Simulation summary

Crystal & System & Functional & Remark & Result \\
\hline
substitutional La atom occupying the Hf site at the (011) wall between head-to-tail 90° domains in polar orthorhombic HfO$_2$ (Pca21) & twin law (a,c,b) exchanging the b and c axes, defect in the -1 charge state at (0, 0, 0) of the nonpolar parent structure, one every 74 Å² of wall, wall migration path keeping each O in its own cation tetrahedron & r²SCAN+rVV10 & not checked against measurements; the periodic cell distorts the wall's potential step; the wall slides freely from some places; uncorrected for its images' field, which can attract the wall & highest overall climb for the wall to pass the defect (easier direction) 0.324 eV; highest overall climb for the wall to pass the defect (harder direction) 0.498 eV \\
O vacancy near the interface of nitrided SiO2 on Si(001) & 0.2 Å into the amorphous SiO2 from interface 1, total charge 0, reaction: Si-Si + H2 → Si-H + H-Si & hybrid DFT (HSE06) & one path at one site in one model; an end point may not be fully relaxed; more than one step, with one saddle converged; not checked against measurements & reverse barrier 1.87 eV \\
Si(100)-2×1 saturated with coadsorbed OH and H (one pair per dimer, all OH on one side of the row) & reaction O-H* + MgCp2 → O-Mg(C5H5)* + CpH (first ligand exchange), lateral cell size 1.18 nm² & transition-state theory on HSE06-D3(BJ)//r²SCAN+rVV10 & r2SCAN+rVV10 missed its lab check on barriers; a higher saddle may lie on the way & log10 of the rate constant of crossing the barrier in s⁻¹ (from the adsorbed state, 100 °C) 9.7; log10 of the rate constant of crossing the barrier in s⁻¹ (from the adsorbed state, 200 °C) 10.4; log10 of the rate constant of crossing the barrier in s⁻¹ (from the adsorbed state, 300 °C) 10.9; log10 of the rate constant of crossing the barrier in s⁻¹ (from the adsorbed state, 400 °C) 11.2 \\
CH/Mo(111) & - & rev-vdW-DF2 & - & shortest bond from adsorbate C to surface Mo 2.11 Å; C-H bond length within the adsorbate 1.11 Å \\
gas-phase reaction AlMe2(CH2tBu) → AlMe2 + CH2tBu & - & a collision-limit estimate on ωB97M(2)//PBE0-D3(BJ) & not checked against measurements & log10 of an upper bound on the high-pressure rate constant in s⁻¹ (200 °C) -17.5; log10 of an upper bound on the high-pressure rate constant in s⁻¹ (300 °C) -11.0; log10 of an upper bound on the high-pressure rate constant in s⁻¹ (400 °C) -6.4 \\
amorphous phase of In-Ga-Zn-O with 1:1:4 cation stoichiometry & O atom (of a hydroxyl; neighbours Zn at 2.06 Å (which has 3 O), In at 2.27 Å (6 O), In at 2.34 Å (6 O); H at 0.968 Å; 0.97 Å from the defect) at interstitial H (charge -1; as a hydroxyl; nearest metals Zn at 2.3 Å, In at 2.6 Å, Ga at 2.7 Å, In at 2.8 Å and Ga at 2.8 Å) & DFT (r2SCAN) & not checked against measurements; a learned potential made the glass; it may ionize in a larger cell; metals trap two of the electrons, and in HSE06 such forms are almost never as stable as charge +1; without the cell's charged background, about 0.2 eV higher per unit of positive charge; with the core hole its sign may differ & initial-state O 1s binding-energy shift (relative to its element's mean in the defect-free film) 0.99 eV; initial-state O 1s binding-energy shift (relative to the same atom without the defect) 0.74 eV \\
the reaction Ir(CH2CHCH2)(CO)3* + O* → Ir(CH2CCH2)(CO)3* + OH* on Ir(111) & - & RPBE//rev-vdW-DF2 & a bond is so stretched that an adsorbate may be little more than its pieces; a ligand is bound by another atom than usual; the barrier may be far too high, as the path may not begin at the reactant's lowest pose & activation barrier from the separately adsorbed reactants 1.70 eV \\
gaseous FeI2(CO)2 & name: dicarbonyldiiodoiron & ωB97M-V//ωB97X-D3(BJ) & not checked against measurements; a ground state's spin is unsure; probably a little low, as the bonds to iodine come out too short & vertical electron affinity 2.38 eV \\